## MoTa₂Ti₃B₄ (Amm2)
r2SCAN results
number of electrons in occupied 2p states per B atom: 2.6
barycentre of the filled part of the B 2p band referenced to the Fermi energy: -3.37 eV

## Ga₂Ru₃Cr (P4/mmm)
r2SCAN results
number of electrons in occupied 3d states per Cr atom: 4.9
barycentre of the filled part of the Cr 3d band referenced to the Fermi energy: -2.42 eV
number of electrons in occupied 4d states per Ru atom: 7.4
barycentre of the filled part of the Ru 4d band referenced to the Fermi energy: -2.48 eV
number of electrons in occupied 4s states per Ga atom: 1.0
barycentre of the filled part of the Ga 4s band referenced to the Fermi energy: -7.55 eV

## NpO₂Br₂ (I4/mmm)
r²SCAN+rVV10 results
number of electrons in occupied 6d states per Np atom: 1.7
centroid of the occupied Np 6d PDOS (E_VBM = 0): -3.43 eV
number of electrons in occupied 5f states per Np atom: 3.6
centroid of the occupied Np 5f PDOS (E_VBM = 0): -1.78 eV
number of electrons in occupied 2p states per O atom: 4.4
centroid of the occupied O 2p PDOS (E_VBM = 0): -3.31 eV

## LaNiZr2N4 (Cmcm)
r2SCAN results
number of electrons in occupied 4d states per Zr atom: 2.2
barycentre of the filled part of the Zr 4d band referenced to the Fermi energy: -3.72 eV
number of electrons in occupied 2p states per N atom: 4.1
barycentre of the filled part of the N 2p band referenced to the Fermi energy: -3.67 eV